First-principles data

According to r2SCAN, Yb at the Sc position in Sc2IrO6 in P42/mnm, tetragonal (site fraction 1/8) (remark: doubtful) has a substitution energy of 1.36 eV.
At the PET-MAD-S 1.6 (machine-learned potential) level, In at the Ga position in SrCaPdGa in C2, monoclinic (site fraction 1/7) shows a substitution energy of 0.20 eV.
At the r²SCAN+rVV10 level, Pt at the Ni position (site 1 of 2) in Zr2Ni2P3 in P-1, triclinic (site fraction 1/8) shows a substitution energy of 0.45 eV.
At the PBEsol level, Zr at the vanadium position in VSi2 in P3212, trigonal (site fraction 1/9) shows a substitution energy of 0.54 eV.
According to LDA, P at the C position (next to 3 Mo and 3 Ti) in Ti5Mo3C2N2 in C2, monoclinic (site fraction 1/6) (remark: doubtful: it includes the strain energy of another functional's geometry) has a substitution energy of 1.72 eV.
According to r2SCAN, Ga at the Sn position in AuCu4Sn in F-43m, cubic (site fraction 1/4) (remark: doubtful) has a substitution energy of -0.03 eV.
At the r2SCAN level, Si at the Al position (next to 9 Al and 3 Cu) in CoCuAl4 in P3m1, trigonal (site fraction 1/16) shows a substitution energy of 0.59 eV.
At the PBEsol level, Zr at the In position in InBi in P4/nmm, tetragonal (site fraction 1/16) shows a substitution energy of 0.09 eV.
At the r²SCAN+D3(BJ) level, Ti at the Sc position in Sc2S2Se in Immm, orthorhombic (site fraction 1/18) shows a substitution energy of 1.95 eV.
According to r2SCAN, Sb at the Ge position (next to 2 Ge and 2 Sn) in SnGe in P-4m2, tetragonal (site fraction 1/16) has a substitution energy of 0.20 eV.
At the HSE06 level, Zr at the Y position in Y2RuAgC in P4/mmm, tetragonal (site fraction 1/12) shows a substitution energy of 0.28 eV.
At the revTPSS level, Br at the Se position in Ga2SSeTe in Cc, monoclinic (site fraction 1/6) (remark: doubtful: it includes the strain energy of another functional's geometry) shows a substitution energy of 1.27 eV.
According to PBEsol, Pb substituting for Al in K3AlO3 in C2/m (1 in 4) has a substitution energy of 5.99 eV.
At the r²SCAN+SOC level, In substituting for Al in Pd2CuAl4 in P4/mmm (1 in 16) shows a substitution energy of 0.75 eV.
At the PET-OMat-S (machine-learned potential) level, Cu substituting for Si (site 1 of 3) in 6H-SiC in P63mc (1 in 24) shows a substitution energy of 4.66 eV.
At the r²SCAN+rVV10 level, Co at the Al position (site 1 of 3) in TaRh4Al5 in P4/mmm, tetragonal (site fraction 1/20) shows a substitution energy of 2.22 eV.